Computed values

Task: estimate the PBEsol result for Mg_Hf in the TiN(001)/a-HfO$_{2}$/TiN(001) stack (2.4 Å from the outermost atomic plane of the electrode at interface 1, coordinated by 1 N and 5 O, 8.6×10¹³ cm⁻²) (remark: one site in one model; only its sign was checked against measurements).
Answer: ΔSBH for electrons (positive = increase in effective work function) 0.23 eV